First-principles data

Formula & Symmetry & Case & Functional & Result & experiment \\
\hline
LaPdSb & P63/mmc & neutral Pd vacancy, Pd-rich & r²SCAN & formation energy 1.02 eV & - \\
BiCuSe₂ (001) surface & Pnma & - & r2SCAN+rVV10 & ionization potential 5.24 eV & - \\
ZrTi₃ & P6₃/mmc & - & GGA-PBEsol & volume 18.2 Å³ per atom & - \\
CaCuGe & P6̄m2 & - & r²SCAN & net magnetic moment 0.00 μB per atom & - \\
LaBi₃Se₆ & P2₁/m & - & HSE & theoretical least direct gap 1.61 eV & - \\
Cu₂₀NbO₁₂(AsO₄)₇ & P1 & - & r2SCAN+U & largest atomic moment 0.70 μB; magnetisation 0.00 T; lead of parallel spins over the best other order -11 meV per magnetic atom & - \\
Bi3SbTe6 & P21/m & - & r2SCAN+rVV10 & exfoliation energy 38.5 meV/Å² & - \\
SrYIn (112̄4) surface & P6₃/mmc & - & r²SCAN & work function 2.96 eV & - \\
beta-V₂O(PO₄) & I4₁/amd & (112) face & r²SCAN & surface energy 1.45 J/m² & - \\
Rh₈Zn₅B₄ & Cmmm & - & r²SCAN & theoretical band gap 0.00 eV & - \\
Ag2ZnSiO4 & Pc & - & a calculation of effective masses (r2SCAN on HSE06's structure, without spin-orbit coupling) & density-of-states mass of the electrons 0.34 mₑ; density-of-states mass of the holes 12.86 mₑ; mean hole mass 5.36 mₑ; electrons' least distance to the next band, among the states near their edge 3.27 eV; electron mass in the lightest direction 0.31 mₑ; electron mass in the heaviest direction 0.40 mₑ & - \\
CeIrSi₃ & I4mm & - & r²SCAN & theoretical band gap 0.00 eV & band gap 0 eV (a metal, no gap) \\
ScHf₂Sb (110) surface & I4̄ & - & r²SCAN & surface energy 1.26 J/m² & - \\
Lu₂MoO₆ & C2/c & - & an optimally tuned hybrid (PBE-based) & tuned share of exact exchange at short range 29.2 %; spread of the Wannier function that it's tuned on 1.16 Å² & - \\
Y₆Al₃O & Cmc2₁ & - & r2SCAN+rVV10 & density 4.13 g/cm³; energy above competing phases 89 meV/atom; cohesive energy 4.88 eV/atom; states at Fermi level 0.68 per eV per atom & - \\
PdInSb & P4₂/mmc & neutral Sb-site vacancy, Sb-rich limit & r²SCAN & formation energy 0.82 eV & - \\